{"compound": "near-interfacial V_O defect with one H atom added, a-Al₂O₃ on a-SiO₂", "system": "2.1 Å into the amorphous Al2O3 from interface 1", "method": "HISS", "remark": "one site in one model; the passivant doesn't stay bonded at the defect; an unsure charge correction; its depth differs with its charge; the same calculation in HSE06 missed its lab check", "transition level above valence band of amorphous Al2O3 (+3/+1) [eV]": 2.94}
{"compound": "oxygen interstitial close to the amorphous Al₂O₃/amorphous InGaZn₄O₇ interface", "system": "6.7 Å into the amorphous InGaZn4O7 from interface 1, bonded to 2 O at charge +2, bonded to 1 Ga + 1 In + 2 Zn at charge -2", "method": "HSE06 hybrid DFT", "remark": "one site in one model; a metastable level; the glass itself may hold the carrier; this method missed its lab check", "transition level above valence band of amorphous Al2O3 (+1/0) [eV]": 0.51, "transition level below conduction band of amorphous Al2O3 (+1/0) [eV]": 4.93, "transition level above valence band of amorphous InGaZn4O7 (0/-1) [eV]": 2.09, "transition level below conduction band of amorphous InGaZn4O7 (0/-1) [eV]": 0.38, "transition level above valence band of amorphous Al2O3 (0/-1) [eV]": 1.75, "transition level below conduction band of amorphous Al2O3 (0/-1) [eV]": 3.68}